Computed values

PBEsol on HSE06 geometries predicts that a complex of a vanadium substitutional on Si and a Si-on-C antisite in 4H-silicon carbide (4H polytype, charge 0, spin 1/2, on the quasi-cubic site of C and the quasi-cubic site of Si, about C1 symmetry, nucleus: V with 4 C at 1.90 to 2.40 Å and 2 Si at 2.28 to 2.61 Å, part of the defect and with the most spin) (remark: not checked against measurements) has a CQ(⁵¹V) of 3.32 MHz.